First-principles data

compound  symmetry  method  density [g/cm³]  energy above competing phases [meV/atom]  cohesive energy [eV/atom]
Mg5Te4Se  P3m1  r2SCAN+rVV10  3.71  19  3.28